First-principles data

| Compound | Space group | Case | Theory | γ_surf [J m⁻²] |
|---|---|---|---|---|
| copper mercury indium sulfide (CuHg₂InS₄) | I4̄2m, #121 | (001)-oriented surface | r2SCAN | 0.29 |
| lutetium beryllium germanide (LuBeGe) | P6̄m2, #187 | (101̄2)-oriented surface | r2SCAN | 1.84 |
| Cu₅Ag intermetallic | P4/mmm, #123 | (103)-oriented surface | r2SCAN | 1.37 |
| Cu2GeSe4 | I-42m | (101) surface | r2SCAN+rVV10 | 0.48 |